Computed values

WB2 (space group R-3m)
functional: DFT-LDA
DOS within ~0.2 eV of EF: 0.120 states/eV per atom

Zr2As (space group P-62m)
functional: DFT (PBEsol)
DOS within ~0.2 eV of EF: 0.846 states/eV per atom

Ti2WIn (space group P4/mmm), +3% uniaxial strain parallel to [110]
functional: optB86b-vdW
DOS within ~0.2 eV of EF: 0.671 states/eV per atom
mean magnitude of the group velocity on the Fermi surface: 3.232 10⁵ m/s
energy relative to the unstrained structure: 9.149 meV atom⁻¹
longitudinal stress in uniaxial tension (+) or compression (−): 5.759 GPa

Ta2Li (space group P21/m), constrained to the Ta2Cu lattice
functional: DFT-LDA
DOS within ~0.2 eV of EF: 0.994 states/eV per atom

Pt2Si (space group I4/mmm)
functional: HSE06 hybrid DFT
DOS within ~0.2 eV of EF: 0.205 states/eV per atom
mean magnitude of the group velocity on the Fermi surface: 12.60 10⁵ m/s

alpha-Bi, +3% uniaxial strain parallel to [1-100]
functional: r2SCAN meta-GGA
DOS within ~0.2 eV of EF: 0.074 states/eV per atom
energy relative to the unstrained structure: 4.576 meV atom⁻¹
longitudinal stress in uniaxial tension (+) or compression (−): 0.839 GPa

Ca2Pd2CoNiP4 (space group C222)
functional: r2SCAN meta-GGA
DOS within ~0.2 eV of EF: 0.456 states/eV per atom
electron spin polarization in an energy window around EF: -20.42 %
maximum local spin moment: 1.391 Bohr magnetons

HfZrTiSe6 (space group P3m1), constrained to the HfZrTiS6 lattice
functional: HSE06+D3(BJ)
DOS within ~0.2 eV of EF: 0.093 states/eV per atom

TaNb3AsP3 (space group Pmm2)
functional: HISS+SOC
DOS within ~0.2 eV of EF: 0.073 states/eV per atom

Ni2AuSi (space group P4/mmm), constrained to the Ni2AuGa lattice
functional: r2SCAN meta-GGA
remark: doubtful
DOS within ~0.2 eV of EF: 0.706 states/eV per atom
maximum local spin moment: 0.140 Bohr magnetons
c-axis Drude plasma frequency: 4.337 eV
in-plane ρλ product: 9.169 10⁻¹⁶ Ω m²
product of resistivity and electron mean free path along the c direction: 10.26 10⁻¹⁶ Ω m²

ZrNbZn6 (space group P4/mmm)
functional: HSE06 hybrid DFT
DOS within ~0.2 eV of EF: 0.409 states/eV per atom

TaPt2 (space group Cmcm), +0.75% uniaxial strain parallel to [100]
functional: HSE06 hybrid DFT
DOS within ~0.2 eV of EF: 0.278 states/eV per atom
energy relative to the unstrained structure: 0.969 meV atom⁻¹
longitudinal stress in uniaxial tension (+) or compression (−): 2.753 GPa

GaAl2N2As (space group Cm)
functional: DFT (PBEsol)
DOS within ~0.2 eV of EF: 0.106 states/eV per atom

Ti2Ta3 (space group C2/m)
functional: r2SCAN+SOC
DOS within ~0.2 eV of EF: 1.529 states/eV per atom

MgHf3C (space group Pm-3m)
functional: BLYP
DOS within ~0.2 eV of EF: 0.457 states/eV per atom

CdSc2ZrO (space group P4/mmm)
functional: MS2
DOS within ~0.2 eV of EF: 0.534 states/eV per atom

Au2Al (space group Cmc21)
functional: LAK
DOS within ~0.2 eV of EF: 0.252 states/eV per atom

RhNiP (space group F-43m)
functional: OFR2
DOS within ~0.2 eV of EF: 0.534 states/eV per atom
mean magnitude of the group velocity on the Fermi surface: 4.406 10⁵ m/s

LiPdGa2 (space group Fm-3m)
functional: HSE06 hybrid DFT
DOS within ~0.2 eV of EF: 0.182 states/eV per atom
mean magnitude of the group velocity on the Fermi surface: 12.95 10⁵ m/s

ZrInSn (space group Cmcm)
functional: mBEEF
DOS within ~0.2 eV of EF: 0.483 states/eV per atom

HfCuSn (space group P63mc)
functional: WC
DOS within ~0.2 eV of EF: 0.390 states/eV per atom

PbGe (space group Cm), under an applied pressure of 3 GPa
functional: mTASK
DOS within ~0.2 eV of EF: 0.145 states/eV per atom

BaCaCuGa (space group R3m)
functional: HSE06 hybrid DFT
DOS within ~0.2 eV of EF: 0.586 states/eV per atom
mean magnitude of the group velocity on the Fermi surface: 3.756 10⁵ m/s

CuAl2-type FeGe2, -1.6% uniaxial strain parallel to [001]
functional: r2SCAN+rVV10
DOS within ~0.2 eV of EF: 0.390 states/eV per atom
electron spin polarization in an energy window around EF: -6.20 %
maximum local spin moment: 1.954 Bohr magnetons
measured: unstrained FeGe2 (I4/mcm): ordered moment 1 μB (for Fe, 4.2 K, approximate)